{"formula": "pyridine adsorbed on hydroxylated monoclinic HfO2(-111), with 2.3 terminal OH, 2.3 bridging OH and 2.3 H2O per nm²", "case": "coverage 0.76 per nm², intact", "xc": "RPA+rSE@PBEsol//r²SCAN+rVV10", "remark": "not checked against measurements", "E_ads (negative for stable adsorption) [eV]": -1.26}
{"formula": "EtSH adsorbed on 4H-SiC(0001), with one H on each top Si atom", "case": "adsorbed without dissociation, 1.02/nm²", "xc": "rev-vdW-DF2//r²SCAN+rVV10", "remark": "not checked against measurements", "E_ads (negative for stable adsorption) [eV]": -0.25}
{"formula": "AlCl3 on the fully Si–CH3 terminated Si(111) surface", "case": "adsorbed without dissociation, 0.87/nm²", "xc": "CCSD(T)-corrected RPA+rSE//r²SCAN+rVV10", "remark": "not checked against measurements; counts from the monomer, though the vapour can be largely dimers", "E_ads (negative for stable adsorption) [eV]": -0.51}
{"formula": "HfCp2Cl2 adsorbed on hydroxylated anatase TiO2(001), with 4.7 terminal OH per nm²", "case": "coverage 0.78 per nm², intact", "xc": "RPBE-D3//r²SCAN+rVV10", "remark": "not checked against measurements; the real surface's reconstruction is left out", "E_ads (negative for stable adsorption) [eV]": -1.00}